DFT results

Q: What does r2SCAN on HSE06 geometries give for a missing N atom in wurtzite AlN (charge 0, spin 1/2, about Cs symmetry, nucleus: Al with 4 N at 1.88 to 1.89 Å, 3.05 Å from the atom with the most spin) (remark: the isotropic part lacks core polarization)?
A: The isotropic component of the aluminum-27 hyperfine interaction is 22.1 MHz and the b(²⁷Al) = (A_∥ − A_iso)/2 is 1.78 MHz.

Task: estimate the r2SCAN on HSE06 geometries result for a pair made of a Cl atom occupying an O lattice site and a missing O atom in alpha-Al₂O₃ (charge 0, spin 1/2, about C1 symmetry, nucleus: Al with 2 O at 1.85 to 1.93 Å and 1 Cl at 2.27 Å, with the most spin) (remark: the isotropic part lacks core polarization).
Answer: isotropic component of the aluminum-27 hyperfine interaction 53.0 MHz and b(²⁷Al) = (A_∥ − A_iso)/2 42.9 MHz